With MACE-MPA-0 (machine-learned potential), we obtain for La$_{3}$IrPt [C2/m, no. 12] a volume of 31.4 Å³ per atom.
With DFT (r2SCAN), we obtain for Na$_{2}$ScO$_{6}$I(11$\bar{2}$0) [R$\bar{3}$, no. 148] (11.0 Å film) an electron affinity of 5.07 eV.